First-principles data

With PET-OMAD-S (machine-learned potential), we obtain for Ir2CuZn in P4mm a cell volume per atom of 13.3 Å³/atom.